{"compound": "Ru2CuO6", "space_group": "P42/mnm, #136", "method": "PBEsol+DMFT", "largest paramagnetic-state d-shell local moment at long times [μB]": 0.453, "highest instantaneous on-site magnetic moment of the d electrons [μB]": 1.738}
{"compound": "silver sulphide(1 0 0) surface", "space_group": "P212121, #19", "system": "8.8 Å thin film", "method": "HISS", "ionization energy [eV]": 6.36}